PBEsol gives cadmium tungsten molybdenum oxide (Cd2WMoO8) (P2, #3) (-1.2% strain applied along the [001] axis) (remark: doubtful) a reciprocal of the direction-averaged inverse hole effective mass of 1.011 m0.

PBE predicts that YScTa2O8 (P2) (+1.5% biaxial strain in the (001) plane) (remark: doubtful) has a reciprocal of the direction-averaged inverse hole effective mass of 2.592 m0.

mBJ gives TiAlPbLaO6 (P42/mmc, #131) (-1% (001) biaxial strain) (remark: doubtful) a reciprocal of the direction-averaged inverse hole effective mass of 0.897 m0.

r²SCAN gives Pb2ZrSnO6 (Pmm2) a reciprocal of the direction-averaged inverse hole effective mass of 0.671 m0.

PBE+D3 predicts that SiO2 (C2/c) (-0.75% biaxial strain in the (001) plane) (remark: doubtful) has a reciprocal of the direction-averaged inverse hole effective mass of 4.849 m0.

PBE predicts that SrZnOTe (Cmcm) has a reciprocal of the direction-averaged inverse hole effective mass of 0.246 m0.

SCAN predicts that LaGeNO2 (I212121, #24) has a reciprocal of the direction-averaged inverse hole effective mass of 1.250 m0.

rSCAN gives strontium aluminum niobium oxide (Sr2AlNbO6) (P4/mmm, #123) (-3% biaxial strain in (100), no Poisson relaxation) (remark: doubtful) a reciprocal of the direction-averaged inverse hole effective mass of 1.240 m0.

LDA gives ordered AlP0.75As0.25 (Amm2, #38) (+2.4% strain applied along the [010] axis) a reciprocal of the direction-averaged inverse hole effective mass of 0.320 m0.

PBE gives Sr2BiNbO6 (Amm2) (remark: doubtful) a reciprocal of the direction-averaged inverse hole effective mass of 2.500 m0.

PBEsol gives PbSb2O6-type CaSb2O6 (+2.4% biaxial strain in (10-10), no Poisson relaxation) a reciprocal of the direction-averaged inverse hole effective mass of 3.498 m0, an energy difference ΔE with respect to the unstrained lattice of 10.17 meV atom⁻¹ and a mean in-plane normal stress in the tension-positive convention of 4.903 GPa.

PBEsol predicts that lithium gallium carbide (LiGaC) (P63/mmc, #194) has a reciprocal of the direction-averaged inverse hole effective mass of 0.330 m0.

PBEsol+U predicts that lead indium niobium oxide (Pb2InNbO6) (P4/mmm, #123) (remark: doubtful) has a reciprocal of the direction-averaged inverse hole effective mass of 0.686 m0.

PW91+U predicts that monoclinic HfO2 has a reciprocal of the direction-averaged inverse hole effective mass of 2.422 m0.

PBE predicts that a sheet of BiSb3Te6 (+3% biaxial strain in its plane) has a reciprocal of the direction-averaged inverse hole effective mass of 0.570 m0, an energy difference ΔE with respect to the unstrained lattice of 11.57 meV atom⁻¹ and a mean normal membrane stress (tension positive) of 1.883 N/m.

PBEsol gives MgGeN2 (P21/c, #14) (remark: doubtful) a reciprocal of the direction-averaged inverse hole effective mass of 0.871 m0.